Simulation summary

When a Hg-on-Ge antisite defect in HgAg₂GeS₄ (#7) (under the most favorable growth conditions for the defect) is calculated with r2SCAN with HSE06 band edges, the formation energy with Fermi level in mid gap is 1.64 eV.
When a Sn vacancy defect in SnGeO₄ (#65) (under the most favorable growth conditions for the defect) is calculated with r2SCAN with HSE06 band edges, the formation energy with Fermi level in mid gap is 7.57 eV.